Calculated properties

* monoclinic Ni2Mn3O8 (space group C2/m, no. 12): DFT-PBE net moment 0.4 μB per atom
* orthorhombic BaCdS2 (space group Pnma, no. 62): DFT-r2SCAN energy of formation -1.6 eV per atom
* monoclinic Mg(BrO3)2 (space group P21/c, no. 14): DFT-HSE06 calculated band gap 6.0 eV
* monoclinic CaCd(OH)4 (space group Pm, no. 6): r2SCAN+rVV10 density 3.68 g/cm³, energy above competing phases 34 meV/atom, cohesive energy 4.02 eV/atom
* rhombohedral CrF3 (space group R-3c, no. 167): DFT-HSE06 calculated least direct gap 5.21 eV, density 3.63 g/cm³ [observed: density = 3.8 g/cm³ (288 to 298 K)]
* rhombohedral NaHoO2 (space group R-3m, no. 166): PBEsol, at 300 K with vibrations volume at 300 K with vibrations by PBEsol 13.73 Å³ per atom
* hexagonal KCuTe (space group P63/mmc, no. 194): DFT-HSE06 calculated band gap 1.6 eV
* rhombohedral CuF3 (space group R-3c, no. 167): r2SCANh calculated least direct gap 3.30 eV, density 4.60 g/cm³
* tetragonal Li2CuNiO4 (space group I-4m2, no. 119): DFT-r2SCAN density 5.06 g/cm³, energy above competing phases 62 meV/atom, cohesive energy 4.26 eV/atom, states at Fermi level 0.06 per eV per atom
* orthorhombic MnO2 (space group Pbcn, no. 60): a study of an altermagnet's splitting in HSE06 (with r2SCAN+U+rVV10's k-mesh correction) (remark: from a coarse k-mesh) mean altermagnetic splitting in HSE06 0.059 eV
* hexagonal LaCrO4 (space group P6222, no. 180), gap: HSE06, wavelength: 589, thickness: 500: r2SCAN+U calculated Kane energy of the transition across the least direct gap 0.00 eV
* tetragonal LaPd2Bi2 (space group P4/nmm, no. 129): DFT-r2SCAN net moment 0.0 μB per atom